DFT results

compound	symmetry	case	experiment	functional	remark	result
rhombohedral In4Se3S	No. 160	-	-	MACE-MPA-0+D3(BJ) (machine-learned potential)	-	elastic tensor component C44 10.92 GPa; highest zone-center phonon frequency of the computed cell 265.8 1/cm; isotropic Poisson ratio (VRH) 0.264
monoclinic Zr2O2STe	No. 4	-	-	MACE-MPA-0 (machine-learned potential)	-	lowest zone-centre optic mode frequency (negative when imaginary) 101.7 1/cm
monoclinic SeS5	No. 5	-	-	PBE+D3(BJ)	-	bulk modulus 17 GPa
2H-WS2	P63/mmc	-	formation enthalpy = -62 kcal/mol (298 K)	rev-vdW-DF2	-	formation enthalpy -0.97 eV/atom
In3Ga2AlN6	P3m1	neutral N vacancy (site 2 of 6), 36-atom cell	-	DFT-PBE	doubtful	net spin magnetization integrated over the cell 0.110 μB; highest spin magnetic moment among all atomic sites 0.006 μB
rhombohedral Ti2CN (11-20)	No. 166	d_slab = 9.0 Å	-	DFT-r2SCAN	-	electronic density of states near the Fermi level (within about 0.2 eV) 0.456 states/eV per atom
Na2TaNbO6	Fm-3m	-	-	HSE06@PBE	-	calculated VBM–CBM gap 3.75 eV
MgCdZn3Se5	Imm2	neutral Cd-on-Zn antisite (site 2 of 3), 30-atom cell, from the pure elements	-	DFT-PBEsol	-	formation enthalpy 0.23 eV
rhombohedral ZrTiN2	No. 166	neutral Zr on the Ti site (ZrTi), 28-atom supercell, elemental reference states	-	RPBE	doubtful: it includes the strain energy of another functional's geometry	formation enthalpy 0.20 eV
trigonal Al3NP2	No. 156	neutral Al vacancy (VAl) (next to 3 N and 1 P), 24-atom host supercell	-	DFT-PBEsol	doubtful: the moment doesn't fit the electron count, so bands are partly filled on this k-mesh	net spin magnetization integrated over the cell 1.726 μB; highest spin magnetic moment among all atomic sites 0.285 μB
w-BN	P63mc	(10-10) surface, 8.8 Å film	-	PW91	doubtful: it includes the strain energy of another functional's geometry	E_surf 2.28 J/m²
clinopyroxene MgGeO3 (001)	No. 15	d_slab = 10.2 Å	-	HSE06@PBE	-	electron affinity χ 3.28 eV
orthorhombic SnGeSSe	No. 26	2D slab, 1-layer	-	DFT (LDA)	-	calculated direct gap Eg,dir 1.225 eV
SnZnS2	R3m	sheet, 2 layers	-	GLLB-SC	-	hole effective mass mh* harmonically averaged over directions 2.331 m_0
rhombohedral BiSbTe3	No. 160	2D slab, 1-layer	-	PBEsol+D3	-	calculated VBM–CBM gap 0.83 eV
cubic SnS2	No. 227	neutral S on the Sn site (SSn), 48-atom host supercell	undoped SnS2 (phase not stated): band gap = 2.18 eV (bulk)	HSE06@PBE	-	calculated widest DOS gap near the Fermi level EF 1.996 eV; calculated HOMO-LUMO gap 1.996 eV
Cu2InGaTe4	I-4	neutral In interstitial, 32-atom cell, from the pure elements	-	optB88-vdW	doubtful: it includes the strain energy of another functional's geometry	formation enthalpy 2.00 eV
SnPt2S6	C2/m	sheet, 1 layer	-	r²SCAN+rVV10	-	electron affinity χ 4.72 eV
RbKTiCl6	F-43m	-	-	DFT-PBE	-	calculated widest DOS gap near the Fermi level EF 2.087 eV; calculated HOMO-LUMO gap 2.087 eV
orthorhombic TaNbCN	No. 25	neutral N vacancy (VN), 32-atom supercell, elemental reference states	-	PET-OMat-S (machine-learned potential)	-	formation enthalpy 4.07 eV
α-V2O5 (010)	-	d_slab = 5.8 Å	-	DFT-PBEsol	-	E_surf 0.72 J/m²
monoclinic SnGe4 (100)	No. 12	film thickness: 6.1 Å, termination: H	-	DFT-PBE	-	electron affinity χ 3.69 eV
jacutingaite (Pt2HgSe3)	-	Ga replacing Pt (GaPt) (4-fold site), on 1 of 12 sublattice sites	-	DFT (LDA)	-	substitutional energy 0.42 eV
trigonal Ti3S5Se	No. 156	-	-	PBE+D3(BJ)	-	electronic density of states near the Fermi level (within about 0.4 eV) 0.237 states/eV per atom